First-principles data

Ba3BiSnO4 (P1, triclinic) | r2SCAN meta-GGA | calculated electronic band gap: 1.50 eV